DFT results

r²SCAN gives the (110) surface of BiNbO4 (P2/c) a surface energy of 0.56 J/m².
r²SCAN predicts that the (11-22) surface of Ga3Ta2Zr3C (P63/mcm) has a surface energy of 2.25 J/m².
r²SCAN predicts that the (11-23) surface of Ir3Tl5O14 (R-3m) has a surface energy of 1.16 J/m².
r²SCAN gives the (11-1) surface of CuGa2O2(PO4) (C2/c) a surface energy of 0.70 J/m².
r²SCAN+rVV10 gives the (210) surface of rock-salt SnSe (remark: perhaps lowered by a distortion) a surface energy of 0.34 J/m².
r²SCAN predicts that the (010) surface of Nb2Ca7O12 (P2/c) has a surface energy of 0.92 J/m².
r²SCAN gives the (110) surface of scheelite ThGeO4 a surface energy of 1.25 J/m².
r²SCAN gives the (100) surface of La2CuAlO6 (P21/c) a surface energy of 1.48 J/m².
r²SCAN gives the (11-20) surface of Ti2Mo2Tc2Al (R-3m) a surface energy of 2.45 J/m².
r²SCAN gives the (0001) surface of Lu5Si3C (P63/mcm) a surface energy of 1.29 J/m².
r²SCAN predicts that the (0001) surface of PtSn4Te2 (P-3m1) has a surface energy of 0.08 J/m².
r²SCAN predicts that the (11-1) surface of Cd3Na14Sb4O20 (P-1) (same orientation, cut at a different position) (remark: may be polar) has a surface energy of 0.69 J/m².
r²SCAN gives the (10-14) surface of ordered Ge0.5Si0.5 (R-3m) a surface energy of 1.27 J/m².
r²SCAN gives the (0001) surface of Zr16Cd5Ga5N8 (P-6m2) a surface energy of 0.90 J/m².
r²SCAN predicts that the (041) surface of Hf2PaO2N3 (Cmcm) has a surface energy of 1.23 J/m².
r²SCAN+rVV10 predicts that the (001) surface of CuRhMg2Sb2 (I-42d) has a surface energy of 1.30 J/m².
r²SCAN+D4 predicts that the (510) surface of AlTe3 (Ibam) (remark: perhaps lowered by a distortion) has a surface energy of 0.12 J/m².
r²SCAN predicts that the (120) surface of GeSCl2 (Pna21) has a surface energy of 0.01 J/m².
r²SCAN predicts that the (100) surface of TiZn4Mg11S16 (I-42m) has a surface energy of 0.90 J/m².
r²SCAN gives the (100) surface of L10 PdFe (P4/mmm) a surface energy of 1.94 J/m².
r²SCAN gives the (331) surface of Ni2Tb2O7 (Fd-3m) (NSP calculation) (remark: may be polar) a surface energy of 1.48 J/m².
r²SCAN gives the (201) surface of YSb3S4Br4 (Pm) a surface energy of 0.10 J/m².
r²SCAN gives the (111) surface of BiYO4 (P2/c) a surface energy of 1.01 J/m².
r²SCAN gives the (0001) surface of h-BN-type ZnO a surface energy of 0.55 J/m².
r²SCAN+rVV10 gives the (11-1) surface of ordered Sn0.1Ge0.9 (P2/c) a surface energy of 1.17 J/m².
r²SCAN predicts that the (201) surface of V-phase AlSc2Si2 has a surface energy of 1.37 J/m².
GGA-PBEsol predicts that the (001) surface of GaY4NaS4 (I4/m) has a surface energy of 0.58 J/m².
r²SCAN gives the (012) surface of Re2Nb3TiB4 (Pmm2) a surface energy of 3.04 J/m².
r²SCAN predicts that the (331) surface of ZnNiAs (F-43m) (NSP calculation) has a surface energy of 1.09 J/m².
GGA-PBEsol predicts that the (111) surface of Ga2CoW3C (Fd-3m) (NSP calculation) has a surface energy of 2.28 J/m².
r²SCAN gives the (111) surface of cubic Al3Ti a surface energy of 1.07 J/m².
r²SCAN predicts that the (11-23) surface of eta-MgZn2 (P63/mmc) has a surface energy of 1.03 J/m².